First-principles data

When SrS2 (space group C2/c) is calculated with HSE06, the calculated direct band gap is 2.589 eV.

We ran r2SCAN on MnCa2TeO6 (space group Fm-3m) (remark: not the ground state) and found that its formation enthalpy is -2.2 eV/atom.

When HgCd2Se3 (space group Cc) (-0.75% biaxial strain in the (001) plane) is calculated with Stillinger-Weber (force field), the volume is 28 Å³ per atom.

We ran HSE06 on Ru2Nb (space group Immm) (remark: doubtful: it includes the strain energy of another functional's geometry) and found that its formation enthalpy is 0.0 eV/atom.

We ran B3LYP+SOC on CdRb2F2Br2 (space group I4/mmm) (on the lattice of Rb2CdF2Cl2) and found that its calculated direct band gap is 4.618 eV.

When Al2Ir (space group P-62m) is calculated with AM05, the formation enthalpy is -0.7 eV/atom.

When K2TlIn3Br6 (space group C2) is calculated with revTPSS (remark: doubtful: it includes the strain energy of another functional's geometry), the formation energy referenced to the Immm phases of KTl2Br3 and KIn2Br3 is 0.136 meV per atom.

We ran r2SCAN on Fe4Eu2AsP3 (space group Amm2) (on the lattice of Eu2Pd4AsP3) (remark: doubtful: the cells may be in different spin or electronic states, so their differences needn't come from the stated change) and found that its density of states N(E) averaged over approximately EF ± 0.2 eV is 0.767 states/eV per atom and its spin polarisation in the vicinity of the Fermi level is 52.10 %.

When AlPS4 (space group I-4) is calculated with TASK, the calculated E_gap is 3.4 eV.

When EuPdGe3 (space group I4mm) is calculated with r2SCAN, the total magnetic moment per atom is 1.4 μ_B/atom.

When Au2NaCl3 (space group I4/mmm) is calculated with PET-OMat-S (machine-learned potential) (remark: doubtful: it relaxed to a cell whose proportions differ from the given one's by over 8%), the formation enthalpy is -0.7 eV/atom.

When Zr3CN2 (space group P-3m1) is calculated with r2SCAN, the calculated E_gap is 0.0 eV.

We ran HSE06 on W2HfSiC4 (space group P3m1) and found that its bulk modulus is 219 GPa.

When Zn2Mg2SeTe3 (space group Cm) is calculated with SOGGA (remark: doubtful: it includes the strain energy of another functional's geometry), the formation enthalpy is -0.6 eV/atom.

We ran r2SCAN on NbScAs (space group P4/nmm) and found that its a-axis length is 3.856 Å, its unit-cell edge length c is 7.451 Å, its crystal density is 6.378 g/cm3 and its nearest-neighbor distance averaged over all atoms is 2.758 Å.

We ran MS0 on MnNb2 (space group I4/mcm) and found that its total magnetic moment per atom is 0.4 μ_B/atom.